{"formula": "anatase TiO2", "case": "(001) film at -3% biaxial strain, space group I41/amd, the ideal anatase cell's axes a ≤ b, single domain at 0 K and fixed strain", "xc": "r2SCAN+rVV10 with PBEsol's Born charges and ε∞", "remark": "this method missed its lab check", "out-of-plane ε_r between E = −1 and +1 MV/cm": 26.6, "through-thickness polarization induced by a 1 MV/cm field [μC cm⁻²]": 2.26, "out-of-plane energy storage density at 1 MV/cm [J/cm³]": 1.10}
{"formula": "perovskite polymorph of SrSnO3", "case": "(111) layer, -2% equibiaxial strain, P21/c monodomain, pc axes a ≤ b ≤ c, constant-strain conditions at 0 K", "xc": "r2SCAN+rVV10 with PBEsol's Born charges and ε∞", "remark": "not checked against measurements", "out-of-plane ε_r between E = −1 and +1 MV/cm": 15.9, "through-thickness polarization induced by a 1 MV/cm field [μC cm⁻²]": 1.32, "out-of-plane energy storage density at 1 MV/cm [J/cm³]": 0.66}
{"formula": "TiO2 in its rutile form", "case": "(101) film coherently strained to RhO2, space group P21/c, ideal rutile axes, single domain, T = 0 K, constant strain", "xc": "LDA", "remark": "the same calculation in r2SCAN+rVV10 missed its lab check; undoped rutile TiO2 comes out much too soft", "out-of-plane ε_r between E = −1 and +1 MV/cm": 217, "through-thickness polarization induced by a 1 MV/cm field [μC cm⁻²]": 19.16, "out-of-plane energy storage density at 1 MV/cm [J/cm³]": 8.86}
{"formula": "anatase TiO2 co-doped with 1 In and 1 V on Ti sites per 8 formula units", "case": "lowest arrangement found, stress-free, space group Cmm2, the ideal anatase cell's axes a ≤ b, single domain at 0 K and fixed strain", "xc": "LDA", "remark": "the same calculation in r2SCAN+rVV10 missed its lab check; the cell is polar, so this may be a frozen ferroelectric's response", "large-signal ε_r (E ∥ a, ±1 MV/cm)": 63.3, "change in a-axis polarization from 0 to 1 MV/cm [μC cm⁻²]": 5.52, "volumetric energy density on charging to 1 MV cm⁻¹ along a [J/cm³]": 2.61}
{"formula": "TiO2 in the rutile structure with Al on 2 of the Ti sites and 1 O site left vacant in 16 formula units", "case": "most stable configuration found, (101)-oriented film, +2% in-plane biaxial strain, P1 symmetry, axes of the ideal rutile cell, monodomain at 0 K and fixed strain", "xc": "LDA", "remark": "the same calculation in r2SCAN+rVV10 missed its lab check; the rutile cell can't hold a distortion that may lower it; for one orientation of the dopants; seems to include a switch that may be irreversible; the cell is polar, so this may be a frozen ferroelectric's response; undoped rutile TiO2 comes out much too soft", "out-of-plane ε_r between E = −1 and +1 MV/cm": 205, "out-of-plane induced polarization at 1 MV/cm (stiffer sense) [μC cm⁻²]": 10.09, "stored energy density at an out-of-plane field of 1 MV/cm in the stiffer direction [J/cm³]": 4.44}
{"formula": "anatase TiO2 with 1 Ti replaced by Zr in a supercell of 8 formula units", "case": "stress-free, space group P-42m, the ideal anatase cell's axes a ≤ b, single domain at 0 K and fixed strain", "xc": "LDA", "remark": "the same calculation in r2SCAN+rVV10 missed its lab check", "b-axis relative permittivity between −1 and +1 MV/cm": 61.3, "b-axis polarization induced by an electric field of 1 MV/cm [μC cm⁻²]": 5.34, "b-axis energy storage density (ESD) at 1 MV/cm [J/cm³]": 2.62}
{"formula": "rutile TiO2 with 2 Sc for Ti and 1 O vacancy in 8 formula units", "case": "lowest arrangement found, (110) film clamped to the lattice of IrO2, space group Imm2, the ideal rutile cell's axes a ≤ b, single domain at 0 K and fixed strain", "xc": "LDA", "remark": "the same calculation in r2SCAN+rVV10 missed its lab check; for one orientation of the dopants; undoped rutile TiO2 comes out much too soft", "out-of-plane ε_r between E = −1 and +1 MV/cm": 21.3, "out-of-plane induced polarization at 1 MV/cm (stiffer sense) [μC cm⁻²]": 1.74, "stored energy density at an out-of-plane field of 1 MV/cm in the stiffer direction [J/cm³]": 0.86}
{"formula": "perovskite SrTiO3 with 1 Ba for Sr in 4 formula units", "case": "(001) film clamped to the lattice of LaNiO3, space group Cmm2, pseudocubic axes a ≤ b, single domain at 0 K and fixed strain", "xc": "PBEsol", "remark": "the same calculation in r2SCAN+rVV10 missed its lab check; for one orientation of the dopants; the cell is polar, so this may be a frozen ferroelectric's response; omits the quantum motion that keeps real SrTiO3 non-polar", "out-of-plane ε_r between E = −1 and +1 MV/cm": 35.1, "out-of-plane induced polarization at 1 MV/cm (stiffer sense) [μC cm⁻²]": 2.97, "stored energy density at an out-of-plane field of 1 MV/cm in the stiffer direction [J/cm³]": 1.49}
{"formula": "anatase TiO2 with 1 Si for Ti in 8 formula units", "case": "(001) film at -2% biaxial strain, space group P2, the ideal anatase cell's axes a ≤ b, single domain at 0 K and fixed strain", "xc": "LDA", "remark": "the same calculation in r2SCAN+rVV10 missed its lab check", "out-of-plane ε_r between E = −1 and +1 MV/cm": 23.7, "through-thickness polarization induced by a 1 MV/cm field [μC cm⁻²]": 2.01, "out-of-plane energy storage density at 1 MV/cm [J/cm³]": 1.00}
{"formula": "perovskite polymorph of LaAlO3", "case": "monodomain C2/c phase under +2% (110) epitaxial strain, pseudocubic axes chosen so that a ≤ b, 0 K, lattice vectors fixed", "xc": "PBEsol", "remark": "not checked against measurements", "out-of-plane ε_r between E = −1 and +1 MV/cm": 27.5, "through-thickness polarization induced by a 1 MV/cm field [μC cm⁻²]": 2.35, "out-of-plane energy storage density at 1 MV/cm [J/cm³]": 1.17}
{"formula": "rutile TiO2–SiO2 with (100) superlattice ordering", "case": "2 and 2 cation planes in turn, stress-free, space group Pmn21, the ideal rutile cell's axes, single domain at 0 K and fixed strain", "xc": "r2SCAN+rVV10 with PBEsol's Born charges and ε∞", "remark": "this method missed its lab check; undoped rutile TiO2 comes out much too soft", "out-of-plane dielectric constant between fields of ±1 MV/cm": 21.7, "field-induced out-of-plane polarization at 1 MV/cm [μC cm⁻²]": 1.83, "volumetric energy density on charging to 1 MV cm⁻¹ perpendicular to the layer planes [J/cm³]": 0.91}
{"formula": "anatase TiO2 with 1 Ti replaced by Sn in a supercell of 8 formula units", "case": "stress-free, space group P-42m, the ideal anatase cell's axes a ≤ b, single domain at 0 K and fixed strain", "xc": "PBEsol", "remark": "the same calculation in r2SCAN+rVV10 missed its lab check", "b-axis relative permittivity between −1 and +1 MV/cm": 60.0, "b-axis polarization induced by an electric field of 1 MV/cm [μC cm⁻²]": 5.22, "b-axis energy storage density (ESD) at 1 MV/cm [J/cm³]": 2.56}
{"formula": "(Al, H) co-doped anatase TiO2 (2 Al_Ti + 2 H_i in 8 f.u.)", "case": "lowest in energy of the arrangements tried, relaxed to σ_ij = 0, P21 space group, ideal anatase frame with a ≤ b, one domain, fixed-strain response at 0 K", "xc": "LDA", "remark": "the same calculation in r2SCAN+rVV10 missed its lab check", "b-axis relative permittivity between −1 and +1 MV/cm": 32.1, "polarization change ΔP along b under a field of 1 MV/cm applied in the stiffer sense [μC cm⁻²]": 2.75, "energy stored per unit volume in a 1 MV/cm field along the stiffer of the ±b directions [J/cm³]": 1.37, "induced dipole moment per unit volume at 1 MV/cm along the dielectrically softer sense of b [μC cm⁻²]": 2.76, "energy stored per unit volume in a 1 MV/cm field along the softer of the ±b directions [J/cm³]": 1.38}
{"formula": "4-formula-unit SrTiO3 perovskite supercell with 1 Zr substituted for Ti", "case": "stress-free, space group P1, pseudocubic axes a ≤ b ≤ c, single domain at 0 K and fixed strain", "xc": "LDA", "remark": "the same calculation in r2SCAN+rVV10 missed its lab check; seems to include a switch that may be irreversible; the cell is polar, so this may be a frozen ferroelectric's response; omits the quantum motion that keeps real SrTiO3 non-polar", "b-axis relative permittivity between −1 and +1 MV/cm": 159, "polarization change ΔP along b under a field of 1 MV/cm applied in the stiffer sense [μC cm⁻²]": 8.75, "energy stored per unit volume in a 1 MV/cm field along the stiffer of the ±b directions [J/cm³]": 3.71, "induced dipole moment per unit volume at 1 MV/cm along the dielectrically softer sense of b [μC cm⁻²]": 19.31, "energy stored per unit volume in a 1 MV/cm field along the softer of the ±b directions [J/cm³]": 6.30}
{"formula": "Ga/P co-substituted rutile TiO2 (1 Ga and 1 P per 8 f.u., each replacing one Ti)", "case": "stress-free P1 phase, most stable arrangement tested, ideal rutile frame with a ≤ b, single-domain state at fixed strain and 0 K", "xc": "PBEsol", "remark": "the same calculation in r2SCAN+rVV10 missed its lab check; functionals give different space groups; seems to include a switch that may be irreversible; the cell is polar, so this may be a frozen ferroelectric's response; undoped rutile TiO2 comes out much too soft", "b-axis relative permittivity between −1 and +1 MV/cm": 102, "polarization change ΔP along b under a field of 1 MV/cm applied in the stiffer sense [μC cm⁻²]": 7.14, "energy stored per unit volume in a 1 MV/cm field along the stiffer of the ±b directions [J/cm³]": 3.45, "induced dipole moment per unit volume at 1 MV/cm along the dielectrically softer sense of b [μC cm⁻²]": 10.72, "energy stored per unit volume in a 1 MV/cm field along the softer of the ±b directions [J/cm³]": 4.00}
{"formula": "perovskite SrHfO3 supercell of 8 formula units with 1 Hf replaced by Y and another 1 by Nb", "case": "lowest arrangement found, stress-free, space group P-1, pseudocubic axes a ≤ b ≤ c, single domain at 0 K and fixed strain", "xc": "r2SCAN+rVV10 with PBEsol's Born charges and ε∞", "remark": "not checked against measurements", "large-signal ε_r (E ∥ a, ±1 MV/cm)": 44.2, "change in a-axis polarization from 0 to 1 MV/cm [μC cm⁻²]": 3.82, "volumetric energy density on charging to 1 MV cm⁻¹ along a [J/cm³]": 1.90}